reaction TaN* → Ta* + N* on N-terminated ε-TaN(10-11) | RPBE//rev-vdW-DF2 (remark: this method puts whole depositions too far uphill) | ΔE_rxn (species adsorbed separately): 1.32 eV
*CH2CH2I → *C2H4 + *I over Ni(111) | rev-vdW-DF2 (remark: not checked against measurements) | ΔE_rxn (species adsorbed separately): -2.23 eV
a-TiO2 (4.1 OH/nm²), reaction [C2H5O]* + HfCl4 → Cl* + [C2H5O]HfCl3 at a full inhibitor layer of ethanol (bound by EtOH + OH* → C2H5O* + H2O; 4.1 per nm²), less one molecule per cell,, cell footprint 1.46 nm² | rev-vdW-DF2//r²SCAN+rVV10 (remark: not checked against measurements; in the adsorbed product the ligand only bridges to the surface; one patch of a glass that a learned potential made) | reaction energy to the adsorbed products, relative to the separated reactants: -1.56 eV
AlN(0001), with NH2 on three in four of the top Al atoms and NH3 on the rest, reaction N-H* + Ru(PhEt)(Et-chd) → N-Ru(Et-chd)(PhEt·H)* (Ru(PhEt)(Et-chd) = (1-ethyl-1,4-cyclohexadiene)(ethylbenzene)ruthenium), 1.00 nm² cell | r²SCAN+rVV10 (remark: not checked against measurements; includes a surface proton's move; the polar slab has an unscreened field) | reaction energy to the adsorbed products, relative to the separated reactants: 0.90 eV
bare ruthenium(0001), reaction Ru(EtCp)(NC4H4) → Ru(EtCp)* + NC4H4* (Ru(EtCp)(NC4H4) = (ethylcyclopentadienyl)(pyrrolyl)ruthenium) at a full inhibitor layer of (dimethylamino)trimethylsilane (bound by SiMe3(NMe2) → SiC5H14N* + ½ H2; 1.9 per nm²), less one molecule per cell,, cell footprint 1.57 nm² | optB88-vdW//r²SCAN+rVV10 (remark: not checked against measurements) | reaction energy to the adsorbed products, relative to the separated reactants: -2.41 eV
elementary step CCHCCHC* + * → CCHC* + CHC* on Co(0001) | RPBE//rev-vdW-DF2 (remark: not checked against measurements) | ΔE_rxn (species adsorbed separately): 0.33 eV
the reaction Si2Cl6* → 2 SiCl3* on Si-terminated tetragonal MoSi2(112) | rev-vdW-DF2 (remark: not checked against measurements) | ΔE_rxn (species adsorbed separately): -1.70 eV
*CH3C(CH)OH → *CH2C(CH)OH + *H over Pt(111) | r²SCAN+rVV10//rev-vdW-DF2 (remark: not checked against measurements) | ΔE_rxn (species adsorbed separately): -0.13 eV
carbon-depositing step CCCC* → CCC* + C* on aluminum-terminated Al3Ti(110) | rev-vdW-DF2 (remark: not checked against measurements) | ΔE_rxn (species adsorbed separately): -0.61 eV
amorphous Si3N4 with 4.3 NH2 and 4.3 NH per nm², etch step (*N)SiF3 + H2O(g) → *NH + SiF3(OH)(g) (H2O breaking the last Si-N back bond; once the site has reacted with 2 HF; the site also has a dative bond to *NH2), at the Si that starts bonded to F at 1.61, F at 1.61, F at 1.63, N at 1.73 and N at 2.15 Å, whose 1.73 Å bond breaks, 1.16 nm² cell | HSE06-D3(BJ)//r²SCAN+rVV10 (remark: not checked against measurements; its edge-sharing tetrahedra may be unusually reactive; one patch of a glass that a learned potential made; one site of one small amorphous model; the surface is metastable, as it has a lower form) | ΔE_rxn with reactants and products at infinite separation: -0.03 eV | energy change on forming the adsorbed products from the separated reactants: -0.74 eV | desorption energy of the gas-phase product: 0.70 eV
CH3C(O)CC(CH)O* + O* → CH2C(O)CC(CH)O* + OH* on Ir(211) | rev-vdW-DF2 (remark: not checked against measurements) | ΔE_rxn (species adsorbed separately): -0.15 eV
cyclo[C(CHCH)CHCHCHCH](ads) → cyclo[C(CHC)CHCHCHCH](ads) + H(ads) over Al-terminated RuAl (100) | rev-vdW-DF2 (remark: not checked against measurements) | ΔE_rxn (species adsorbed separately): 0.78 eV